| crystal | space group | theory | remark | formation energy from the elements [eV per atom] |
|---|---|---|---|---|
| Pb₂Cs₂I₃Br₃ | Pmc2₁ | PET-MAD-S 1.6 (machine-learned potential) | - | -1.48 |
| RbBaRhF6 | F-43m | rVV10 | doubtful: it includes the strain energy of another functional's geometry | -2.82 |
| Au6InBi5 | R32 | GGA-PBEsol | - | -0.09 |
| Au₄TiMg | P4/mmm | r2SCAN+SOC | doubtful: it includes the strain energy of another functional's geometry | -0.48 |
| Pd₃Sr₂ | Cmce | OFR2 | doubtful: it includes the strain energy of another functional's geometry | -0.59 |
| pyrochlore lutetium digermanate | - | GGA-PBEsol | - | -2.72 |
| vanadium digermanide | P6₂22 | r²SCAN | - | -0.13 |
| Cd₃Mg₂SeTe₄ | R3m | MACE-MPA-0 (machine-learned potential) | - | -0.69 |